According to r²SCAN+D3(BJ), Hf4SnS3Se7 (space group P3m1) has an E_form of -1.41 eV/atom. At the DFT-PBEsol level, cubic Cs2KVCl6 (space group Fm-3m, No. 225) shows an average volume per atom of 29.7 Å3/atom.